{"formula": "the transition state of the gas-phase protolysis TiBr4 + CH3SH → Ti(CH3S)Br3 + HBr", "case": "singlet path", "xc": "ωB97X-D3(BJ)", "r(Ti–Br) for the bond being broken [angstrom]": 2.92, "Ti-Br Mayer bond order (breaking bond)": 0.42, "r(H–S) for the bond being broken [angstrom]": 1.81, "H-S Mayer bond order (breaking bond)": 0.27, "Ti···S separation in the nascent bond [angstrom]": 2.34, "Ti–S Mayer bond order (forming bond)": 0.98}
{"formula": "C", "sg": "Fd-3m", "case": "Se on C's site, charge +1, spin 1/2, about Cs symmetry, nucleus: C with 3 C at 1.52 to 1.53 Å and 1 Se at 1.84 Å, 1.84 Å from the atom with the most spin", "xc": "hybrid DFT (HSE06)", "isotropic ¹³C hyperfine coupling constant [MHz]": 71.7, "dipolar ¹³C hyperfine coupling constant T (A∥ = a_iso + 2T) [MHz]": 3.32, "Voronoi atomic spin population ρ [electrons]": 0.029, "atomic s spin population ρs (PAW sphere) [electrons]": 0.009, "p contribution to the site's PAW-sphere spin magnetisation [electrons]": 0.016}
{"formula": "hexagonal Ge", "sg": "P63/mmc, hexagonal", "case": "hexagonal-diamond structure, in tension along [10-10], other stresses relaxed", "xc": "DFT (r2SCAN)", "remark": "this method missed its lab check", "ideal tensile strength σ_ideal at the first Cauchy stress maximum [GPa]": 14.6, "ideal strength normalized by Young's modulus": 0.104}
{"formula": "subsurface B interstitial at the Si-terminated NbSi2(10-12) surface", "case": "1.0 B atoms/nm², lowest-energy site 2.15–4.3 Å below the surface", "xc": "rev-vdW-DF2", "frozen-host frequency of the lowest-lying of the three vibrational modes of the boron atom [1/cm]": 485, "ν_mid(B) (middle of 3 modes, fixed host) [1/cm]": 550, "B vibrational frequency (highest of three modes, frozen lattice) [1/cm]": 645}
{"formula": "first intermediate in the aqueous cleavage of the Si-Si bond of SiH(OH)-Si on an edge of a ten-atom cage cut from silicon and capped with H, as on a (100) face (a cluster model of silicon) by NH2O⁻", "case": "3 further explicit waters, etchant at 1 mol/L, associative path; at this point: adduct", "xc": "ωB97M-V/SMD//B3LYP-D4", "WBI of the Si–Si bond to the leaving group": 0.88, "intrinsic atomic orbital (IAO) charge on the Si center [e]": 0.95, "IAO atomic charge on the departing Si atom [e]": -0.06}
{"formula": "Pca2₁ HfO2 with Y on 6.25% and Ta on 6.25% of the cation sites", "case": "(001)-oriented film at 0% epitaxial strain, biaxial, one Hf28Y2Ta2O64 special quasirandom structure, uniform switching through the t-phase", "xc": "DFT (PBEsol)", "remark": "not checked against measurements", "activation barrier for ferroelectric switching [meV per formula unit]": 67.7, "energy difference between the reversed and initial states at fixed dopant positions [meV per formula unit]": -3.5, "spontaneous polarisation along c, taken as half the switched charge [μC/cm2]": 53.7}
{"formula": "aqueous cleavage of the Ge-Si bond of GeH2-Si on an edge of a ten-atom cage cut from silicon and capped with H, as on a (100) face, with Si elsewhere (a cluster model of SiGe) by water", "case": "pure water, 3 explicit water molecules added, direct reaction, no adduct formed", "xc": "PBE0-D3(BJ)/SMD//B3LYP-D4", "remark": "this method missed its lab check; no saddle was found, so a constrained structure stands in for it", "relative Gibbs free energy of TS1 (Ge-O bond making, Ge-Si bond breaking, 25 °C, separated reactants = 0) [kJ mol⁻¹]": 177.4}
{"formula": "a 4-atom Ag cluster on bare rutile TiO2(110)", "case": "lowest form found, unreacted with the surface", "xc": "HSE06+D3(BJ)//r2SCAN+rVV10", "remark": "the same calculation in r2SCAN+rVV10 missed its lab check; the program warned about an electronic state; depends on the slab's thickness", "cluster binding energy per atom vs. separated adatoms on the surface (positive = bound) [eV]": 1.03, "per-atom atomization energy of the supported cluster, to free atoms and the bare surface [eV]": 1.73, "fragmentation energy into adsorbed clusters of 2 and 2 atoms [eV]": 0.10}